{"formula": "Hf2Bi", "sg": "I4/mmm", "xc": "r²SCAN+rVV10", "magnetic moment per atom [μB/atom]": 0.00}